YB (space group R-3m, rhombohedral)
functional: r2SCAN meta-GGA
lowest ω_opt(Γ) (< 0 if imaginary): 133.8 cm^-1

CoFeBaP2 (space group I-4m2, tetragonal)
functional: PBEsol+U+SOC
calculated E_gap: 0.00 eV

Sc2Se3 (space group P2_1/m, monoclinic)
functional: LC-ωPBE
calculated E_gap: 6.17 eV
lab value: Sc2Se3 (Fddd): band gap = 2.13 eV

HfNbN2 (space group P-6m2), 1 + 1 superlattice
functional: r2SCAN meta-GGA
resistivity ρ at 300 K: 34.9 uOhm cm

V3NbLu4Si4 (space group I-42m, tetragonal)
functional: r2SCAN meta-GGA
remark: doubtful
volume per atom: 18.3 Å³ per atom

NiAs-type SnIr (space group P6_3/mmc, hexagonal), +1.5% biaxial strain in the (11-20) plane, other dimensions held
functional: r2SCAN meta-GGA
mean NN distance: 2.725 angstrom
shortest Ir–neighbor distance in the first coordination shell: 2.725 angstrom
largest Ir–ligand distance in the first coordination shell: 2.857 angstrom

SnHfSe4 (space group P2/m, monoclinic)
functional: rVV10
remark: without LO-TO splitting
highest optical phonon frequency at Γ: 211 cm^-1

GaN (space group R3m, rhombohedral), on the lattice of AlN
functional: DFT (PBEsol)
calculated lowest direct band-gap energy E_dir: 2.292 eV
lab value: unstrained GaN (wurtzite, P63mc): band gap = 3.4 eV (at Γ)

Ta6C3N (space group R3)
functional: r²SCAN+SOC
N(E) within ~0.2 eV of EF: 0.419 states/eV per atom

ZnCa2F6 (space group P-3m1, trigonal)
functional: PET-MAD-S 1.6 (machine-learned potential)
remark: without LO-TO splitting
highest optical phonon frequency at Γ: 520 cm^-1

AgH3N3C3O3Cl (space group R3m, rhombohedral)
functional: HSE06 hybrid DFT
calculated lowest direct band-gap energy E_dir: 5.691 eV

HfZr3O8 (space group I-42m)
functional: DFT (PBEsol)
remark: without LO-TO splitting
highest optical phonon frequency at Γ: 691 cm^-1

MgAgAs-type PdErSb
functional: vdW-DF-cx+U
largest on-site spin moment: 2.984 Bohr magnetons

AlGaNAs (space group P222_1, orthorhombic), +1% biaxial strain in the (010) plane
functional: PET-OMat-S (machine-learned potential)
volume per atom: 16.7 Å³ per atom

AlLaSe2 (space group P2_1, monoclinic), on the lattice of LaGaSe2
functional: PBE0
remark: without LO-TO splitting
highest optical phonon frequency at Γ: 323 cm^-1

3R-InAgO2
functional: r2SCAN meta-GGA
elastic modulus C44: 9.83 GPa
largest normal-mode wavenumber at the simulation cell's Brillouin-zone center: 610.3 cm^-1
ν_VRH: 0.385

TaCoAl5 (space group P4/mmm)
functional: PET-OMat-S (machine-learned potential)
volume per atom: 15.5 Å³ per atom

Zr2N2Se (space group P6_3/mmc, hexagonal)
functional: DFT (PBEsol)
volume per atom: 14.9 Å³ per atom

AlInN2 (space group R-3m, rhombohedral), +3.6% biaxial strain in the (0001) plane
functional: DFT (PBEsol)
strain energy: 38.41 meV per atom
average in-plane stress (σxx + σyy)/2 (tensile > 0): 15.72 GPa

VTiI6 (space group P-31m, trigonal)
functional: HSE06+D3(BJ)
remark: not the ground state
total magnetic moment per atom: 0.37 Bohr magnetons per atom

InAl2P3 (space group P3m1), +1% biaxial strain in the (0001) plane
functional: PET-MAD-S 1.6 (machine-learned potential)
volume per atom: 22.5 Å³ per atom

TlRbSb2S4 (space group C2, monoclinic)
functional: MS2
orientationally averaged effective hole mass (harmonic average): 0.672 m_e

VW (space group Fd-3m, cubic)
functional: HSE03
N(E) within ~0.2 eV of EF: 0.834 states/eV per atom

Sr2OIBr (space group Ima2), +1.5% biaxial strain in the (100) plane
functional: r2SCAN meta-GGA
ε(0): 10.6

Ti2CaO5 (space group C2, monoclinic)
functional: DFT (PBEsol)
ΔEf: -3.17 eV/atom

NiRu5 (space group P-6m2, hexagonal), at 20 GPa
functional: PET-OMat-S (machine-learned potential)
volume per atom: 12.6 Å³ per atom

AuYP2 (space group I-4m2, tetragonal)
functional: HSE06 hybrid DFT
ΔEf: -0.80 eV/atom

Nb2InScS8 (space group P2, monoclinic)
functional: r²SCAN+D3(BJ)-ATM
remark: doubtful
me*: 0.76 m_e

B2PAs (space group Pmc2_1, orthorhombic), -1.2% biaxial strain in the (001) plane
functional: PET-OMat-S (machine-learned potential)
remark: without LO-TO splitting
highest optical phonon frequency at Γ: 774 cm^-1

Pb2CsFrF6 (space group Fm-3m, cubic), -2.4% biaxial strain in the (111) plane, other dimensions held
functional: PET-MAD-S 1.6 (machine-learned potential)
remark: without LO-TO splitting
highest optical phonon frequency at Γ: 483 cm^-1

Sn8PtCu (space group C222, orthorhombic)
functional: HSE06 hybrid DFT
volume per atom: 23.9 Å³ per atom

Ni2PdPtSi2 (space group P4mm, tetragonal), -1.6% uniaxial strain along [001]
functional: DFT-LDA
N(E) within ~0.2 eV of EF: 0.139 states/eV per atom
strain energy: 2.702 meV per atom
axial stress under uniaxial loading (tensile positive): -4.525 GPa